Calculated properties

Crystal, System, Method, Remark, Result
isolated neutral B–Ir atom pair, "energy: CM frame, scattering: classical, potential: repulsive part, state: lowest found", scalar-relativistic CCSD(T), not checked against measurements, diffusion cross section at 100 eV 2.50 Å²; diffusion cross section at 300 eV 1.50 Å²; diffusion cross section at 1000 eV 0.728 Å²; diffusion cross section at 3000 eV 0.334 Å²
Si(100)-(2×1):H with one H per dimer atom, "reaction Si-H* + Si2Cl6 → Si-Si(SiCl3)Cl2* + HCl, 10 Pa gas pressure, 1.18 nm² cell", transition-state theory on rev-vdW-DF2//r2SCAN+rVV10, this method missed its lab check on sticking probabilities; with estimated vibrations, base-10 logarithm of the unimolecular rate constant from the adsorbed state in s⁻¹ at 250 °C -3.4
wet-etch step in which HF in water breaks the Si-Ge bond of the SiGe cluster model SiH(GeH3)2-GeH3, "associative pathway, 3 additional explicit waters, etchant concentration 1 mol/L", r2SCAN-D4/SMD//B3LYP-D4, this method missed its lab check; the change with temperature is unreliable; ωB97M-V's barriers for Ge and SiGe are far above those from measured etch rates, log10 of the pseudo-first-order Eyring rate constant per bond in s⁻¹ at 80 °C and 1 mol/L etchant -4.1
c-In2O3, Al interstitial, HSE06 + a hydrogenic model with r2SCAN's band mass, a lower state may be missing; the host's gap may be too narrow; this method missed its lab check, (2+/3+) triple donor level above the valence band 2.38 eV; (2+/3+) triple donor level below the conduction band 0.23 eV; (1+/2+) double donor level above the valence band 2.51 eV; (1+/2+) double donor level below the conduction band 0.10 eV; (0/1+) donor level above the valence band 2.58 eV; (0/1+) donor level below the conduction band 0.03 eV
amorphous indium-gallium oxide (1:2 In:Ga), "Ga atom (bonded to 4 O at 1.81 to 1.95 Å), pristine structure from quench run 2", HSE06 on r2SCAN geometries, such values missed their lab check; a learned potential made the glass, nuclear quadrupole coupling constant C_Q of ⁷¹Ga 21.9 MHz
the aqueous cleavage of the Si-O bond of Si(OSiH3)2(SiH3)-OSiH3 (a cluster model of silicon's native oxide) by HF2⁻, "3 further explicit waters, etchant at 1 mol/L, associative path", ωB97M-V/C-PCM//B3LYP-D4, this method missed its lab check; the change with temperature is unreliable, log10 of the pseudo-first-order Eyring rate constant per bond in s⁻¹ at 80 °C and 1 mol/L etchant 2.7
the aqueous cleavage of the Si-Br bond of SiH(SiH3)2-Br (a cluster model of silicon after a halogen's etch) by F⁻, "3 further explicit waters, etchant at 1 mol/L, associative path", ωB97M-V/SMD//B3LYP-D4, "this method missed its lab check; no saddle was found, so a constrained structure stands in for it", "Gibbs energy of activation Δ‡G for TS1 measured from the isolated reactants (formation of the Si-F bond, 25 °C) 32.4 kJ mol⁻¹; Gibbs energy at 25 °C of the second transition state, where the silicon–bromine bond breaks, referenced to infinitely separated reactants -13.4 kJ mol⁻¹"
monoclinic (P21/c) HfO2 with Gd on 6.25% of the cation sites and compensating vacancies on 1.56% of the O sites, "clamped to the polar phase's (001) plane at -1% biaxial strain, in its own lowest orientation, one quasi-random Hf30Gd2O63 cell", r2SCAN+rVV10, -, ECN(Gd) 6.7; mean bond length around Gd 2.277 Å; ECN(Hf) 6.6; mean bond length around Hf 2.113 Å; ECN(O) 3.4; mean bond length around O 2.119 Å
perovskite SrTiO3, "(111) film clamped to the lattice of SrRuO3, space group R3c", PBEsol, not checked against measurements, computed band-gap energy 2.1 eV
rhombohedral AlF3, Zr on the Al site, HSE06, this method missed its lab check on levels, emission linewidth at room temperature for hole capture by the 0 charge state 0.83 eV
amorphous In-Ga-Zn-O (In:Ga:Zn = 2:2:1), "O atom (bonded to 2 In and 1 Ga; 3.91 Å from the defect) at interstitial H (charge +1; as a hydroxyl; nearest metals Ga at 2.3 Å, Ga at 2.5 Å, Ga at 2.6 Å, In at 2.7 Å and In at 3.5 Å)", LAK on r2SCAN geometries, such values missed their lab check; a learned potential made the glass; includes a lasting rearrangement of the glass, ¹⁷O quadrupolar coupling constant C_Q 5.09 MHz
amorphous In-Ga-Zn-O (In:Ga:Zn = 1:2:1), "Zn atom (bonded to 4 O; 3.78 Å from the defect) at an O vacancy holding one H (charge -1; as H on metal; the missing O was bonded to 1 In, 2 Ga and 1 Zn; nearest metals Ga at 1.6 Å, In at 1.8 Å, Ga at 2.1 Å, Zn at 2.6 Å and Zn at 3.6 Å)", HSE06 on r2SCAN geometries, "such values missed their lab check; a learned potential made the glass; metals trap two of the electrons, and in HSE06 such forms are almost never as stable as charge +1", ⁶⁷Zn quadrupole coupling C_Q (eQV_zz/h) -23.9 MHz